| crystal | symmetry | case | theory | remark | result |
|---|---|---|---|---|---|
| AgLiBaGeSe4 | I-4 | - | HSE06 | doubtful: it includes the strain energy of another functional's geometry | ΔE_mix vs. I222 BaAg2GeSe4 and I222 BaLi2GeSe4 -2.022 meV/atom |
| B2S2Te | P-3m1 | sheet, 1 layer | PBE+D3(BJ) | - | computed electronic band gap 0.00 eV |
| Al2AsSb | R3m | neutral Sb-on-Al antisite (next to 3 As and 1 Sb), 28-atom cell, from the pure elements | PBE | - | energy of formation 1.65 eV |
| CdIn2Se4 (cadmium indium selenide) | Aem2 | - | PW91 | - | E_form -0.59 eV per atom |
| Nb2TaN3 | R32 | substitutional C on the N site (CN), -1% biaxial strain in the (0001) plane, 1/12 doping | PET-OMat-S (machine-learned potential) | - | ΔE_sub 1.45 eV |
| zinc-blende gallium phosphide | F-43m | neutral vacant Ga site (VGa), Ga-rich limit, 32-atom supercell | PBEsol | - | energy of formation 4.40 eV |
| W3Ti(010) slab | Cmmm | slab thickness = 4.5 Å | PBEsol | - | electronic density of states near the Fermi level (within about 0.2 eV) 1.439 states/eV per atom |
| K2PdCl4 (potassium tetrachloropalladate) | P4/mmm | neutral vacant Pd site (VPd), (001) biaxial strain ε = +0.75%, 28-atom cell, relative to the pure elements | PET-OMat-S (machine-learned potential) | - | energy of formation 3.21 eV |
| Si2N2O | Cmc21 | (010) surface, 5.5 Å film | PBEsol | - | computed electronic band gap 2.64 eV |
| Hf4CN | Cmmm | - | PBEsol | - | E_form -1.05 eV per atom |
| Al3Ni2Ti(10-10) slab | P-3m1 | slab thickness = 9.7 Å | PBE | - | electronic density of states near the Fermi level (within about 0.2 eV) 0.731 states/eV per atom |
| tetragonal BaTiO3 | P4mm | neutral O interstitial, 30-atom cell, from the pure elements | vdW-DF | doubtful: it includes the strain energy of another functional's geometry | energy of formation 2.32 eV |
| Ti2CuS4 | I41/amd | substitutional Fe on the Cu site (FeCu), substituted fraction x = 1/4 | PBE | - | ΔE_sub 0.63 eV |
| D022 VNi3 | I4/mmm | (100) surface, 8.7 Å film | r2SCAN | doubtful: it includes the strain energy of another functional's geometry | surface energy σ 2.97 J/m² |
| rock-salt yttrium arsenide | - | - | WC | - | electronic density of states near the Fermi level (within about 0.2 eV) 0.114 states/eV per atom |
| SnSi2(010) slab | Imm2 | hydrogen-terminated film, 18.4 Å thick | PBEsol | - | valence band maximum below the vacuum level 4.38 eV |